DFT results

| formula | space group | case | method | remark | result |
|---|---|---|---|---|---|
| Ru4CuAl3 | R-3m | - | SevenNet-l3i5 (machine-learned potential) | - | shear modulus (Hill average) 69.16 GPa; Young's modulus (Hill average) 186.9 GPa; elastic constant C11 299.3 GPa; elastic constant C12 166.1 GPa; elastic constant C13 159.9 GPa; elastic constant C33 318.2 GPa |
| KTlO | C2/m | +1.6% uniaxial strain along [100] | N12 | - | mean electron mass 0.42 m_e |
| Co$_{2}$HfSi$_{2}$ | I4/mmm | - | r2SCAN+rVV10 | doubtful: the average over energy may be far from the value at the Fermi level itself, and can even change the other way | density of states within about 0.2 eV of the Fermi level 0.431 states/eV per atom |
| LaMnGe | P4/nmm | +2% uniaxial strain along [001] | PET-OMat-S (machine-learned potential) | - | volume 22.1 Å³/atom |
| Zr$_{3}$C$_{2}$ | P4/mbm | - | MACE-MPA-0 (machine-learned potential) | without LO-TO splitting | top optical phonon 488 cm-1 |
| PdPt2NiGe2 | P3m1 | +1.5% uniaxial strain along [1-100] | DFT (r2SCAN) | - | mean transverse strain -0.611 % |
| Cu2AlBSe4 | Ama2 | - | hybrid DFT (HSE06) | - | computed smallest direct gap 1.042 eV |
| YCr$_{2}$AlO$_{6}$ | R3 | R3 order with 50% unlike pairs | TM | not the ground state | largest spin moment on one atom 2.832 μB |
| RuIrNi$_{3}$Al$_{5}$ | P4mm | +3% biaxial strain in the (001) plane | PET-OMAD-S (machine-learned potential) | - | energy relative to the unstrained cell 18.74 meV/atom; mean in-plane stress, positive in tension 8.209 GPa |
| MnFeGe | Pmmn | - | DFT (PBEsol) | - | net moment 1.58 μB/atom |
| Zr3PbC | Cmcm | +1.6% biaxial strain in the (010) plane, other dimensions held | DFT (PBEsol) | - | density of states within about 0.2 eV of the Fermi level 0.508 states/eV per atom; energy relative to the unstrained cell 9.423 meV/atom; mean in-plane stress, positive in tension 4.900 GPa |
| CSi$_{7}$ | P$\bar{4}$m2 | +1.5% uniaxial strain along [110] | DFT (PBEsol) | - | density of states within about 0.2 eV of the Fermi level 0.058 states/eV per atom; energy relative to the unstrained cell 1.654 meV/atom; uniaxial stress, positive in tension 2.079 GPa |
| NbRu$_{2}$Fe | P4/mmm | - | rVV10 | - | net moment 1.05 μB/atom |
| Tl$_{2}$FeFCl$_{3}$ | Immm | - | DFT (r2SCAN) | not the ground state | volume 24.2 Å³/atom |
| Sc4GaC2Sb | P-6m2 | - | BEEF-vdW | - | computed band gap 0.00 eV |
| Cr5Rh | P4/mmm | - | PBEsol+SOC | doubtful | net moment 0.45 μB/atom |
| Ba$_{3}$HfMn$_{2}$O$_{9}$ | P$\bar{3}$m1 | +1.5% shear strain between [0001] and [11-20] | DFT (r2SCAN) | - | largest spin moment on one atom 2.762 μB; energy relative to the unstrained cell 1.005 meV/atom; shear stress 1.665 GPa |
| C$_{4}$H$_{10}$N$_{2}$S$_{4}$ | P2$_{1}$/c | +3% shear strain between [010] and [001] | DFT-LDA | - | hole mass (harmonic mean over directions) 1.318 m_e |
| CuInGe$_{2}$O$_{6}$ | R3 | - | DFT-LDA | - | density of states within about 0.2 eV of the Fermi level 0.435 states/eV per atom |
| gold(III) chloride (AuCl$_{3}$) | P2$_{1}$/c | +1.5% shear strain between [001] and [010] | HSE06+D3(BJ) | - | computed smallest direct gap 2.512 eV; median energy of the optical transitions 6.008 eV |
| Hf5Al4 | P63/mcm | - | DFT (PBEsol) | - | bulk modulus 116 GPa |
| B$_{4}$P$_{3}$As | P3m1 | +3.6% shear strain between [11-20] and [1-100] | hybrid DFT (HSE06) | - | computed band gap 1.22 eV |
| YLu$_{3}$Cu$_{4}$C$_{4}$ | Pmm2 | - | DFT (PBEsol) | - | computed band gap 0.00 eV |
| MgIr$_{2}$S$_{6}$ | Cmmm | - | DFT (r2SCAN) | - | density 5.918 g/cm³; mean distance to the nearest neighbour 2.348 Å; lattice constant a 7.735 Å; lattice constant b 7.853 Å; lattice constant c 11.11 Å; mean distance from the S site to its 3 nearest neighbours 2.388 Å |
| PtCu | P2$_{1}$3 | - | DFT (r2SCAN) | - | density of states within about 0.2 eV of the Fermi level 0.695 states/eV per atom; shear modulus (Hill average) 7.98 GPa; Young's modulus (Hill average) 23.62 GPa; elastic constant C11 212.5 GPa; elastic constant C12 200.9 GPa; elastic constant C44 9.88 GPa |
| ZrTeFI | R3m | on the lattice of ZrTeHI | r2SCAN+D3(BJ) | - | mean electron mass 0.49 m_e |
| Hf4Se5S3 | Pm | Pm order with 50% unlike pairs | PET-OMAD-S+D3(BJ) (machine-learned potential) | - | volume 22.0 Å³/atom |
| TiCu$_{2}$Al | Fm$\bar{3}$m | - | hybrid DFT (HSE06) | - | computed band gap 0.00 eV |
| CaYZn2Ga2 | P-3m1 | +2% biaxial strain in the (0001) plane, other dimensions held | DFT (r2SCAN) | - | density of states within about 0.2 eV of the Fermi level 0.368 states/eV per atom; energy relative to the unstrained cell 8.219 meV/atom; mean in-plane stress, positive in tension 3.141 GPa |
| ordered Si$_{0.5}$Ge$_{0.5}$ | Pmma | - | WC | doubtful: it includes the strain energy of another functional's geometry | energy relative to the P4322 order -0.043 meV/atom |
| TaHf$_{2}$S$_{2}$Se$_{4}$ | Cm | - | r2SCAN+D3(BJ) | - | bulk modulus 38 GPa |
| Nb$_{5}$Mo$_{3}$ | P4/mmm | - | hybrid DFT (HSE06) | - | density of states within about 0.4 eV of the Fermi level 0.708 states/eV per atom |